crystal & symmetry & method & N(E$_F$) [per eV per atom] \\
\hline
Mg$_2$Ag$_7$ZnSb$_2$ & Cmmm & r²SCAN & 0.31 \\